r²SCAN+rVV10 gives Cd(SH)I (P63mc) a magnetization M of 0.00 μB/atom.
DFT (r2SCAN) gives ZnTi4N3 (P63/mmc) a crystal density of 5.53 g/cc, a formation energy with respect to competing phases of 26 meV atom⁻¹, a cohesive energy per atom of 5.87 eV per atom and a DOS at EF of 0.53 per eV per atom.
DFT (r2SCAN) gives the (10-14) surface of Th2C (R-3m) a surface energy γ of 1.01 J/m².
hybrid DFT (HSE06) predicts that normal spinel cobalt gallate has a computed E_gap of 3.57 eV. In experiments on CoGa2O4 (Fd-3m), the band gap is 3.55 eV (spinel).